Calculations on a surface Zr atom (bonded to 6 O, and to Cl of the adsorbate; 1.3 Å below the adsorbate-free surface's top heavy atom; one of 4 alike) beside the adsorbed product of the step TiCl3* → TiCl2* + Cl* (earlier: TiCl4 dissociates at its bond to Cl) on clean m-ZrO2(-111) (coverage 0.75 per nm²) with PBEsol ΔSCF on r2SCAN+rVV10 geometries (remark: its lab check passed, but had no case like this; the product may have lower forms; less sure for a transition metal in a compound) yield a Zr 3d5/2 chemical shift referenced to the substrate's own Zr 3d5/2 line of 0.16 eV.